{"compound": "TaNbSn", "space_group": "I4mm", "method": "r²SCAN", "absolute value of eQV_zz/h at the niobium nucleus [MHz]": 38.5, "frequency of the uppermost Nb NQR line [MHz]": 6.42, "principal component of the electric field gradient at the tin site [×10²¹ V/m²]": -6.15, "ηQ(Sn)": 0.00}
{"compound": "barium scandium palladium phosphide Ba₂ScPd₇P₃", "space_group": "I-4m2, no. 119", "method": "r²SCAN", "absolute value of eQV_zz/h at the scandium nucleus [MHz]": 3.91, "frequency of the uppermost Sc NQR line [MHz]": 0.838}
{"compound": "Zn-kapellasite (Cl₂Cu₃H₆O₆Zn)", "method": "r²SCAN+U+rVV10", "absolute value of eQV_zz/h at the zinc nucleus [MHz]": 12.5, "frequency of the uppermost Zn NQR line [MHz]": 3.74, "principal component of the electric field gradient at the oxygen site [×10²¹ V/m²]": 9.32, "ηQ(O)": 0.14, "absolute value of eQV_zz/h at the oxygen nucleus [MHz]": 5.77, "frequency of the uppermost O NQR line [MHz]": 1.72}
{"compound": "lanthanum aluminum germanide La₆Al₂Ge", "space_group": "P-62m, no. 189", "method": "r²SCAN", "absolute value of eQV_zz/h at the germanium nucleus [MHz]": 11.1, "frequency of the uppermost Ge NQR line [MHz]": 1.85}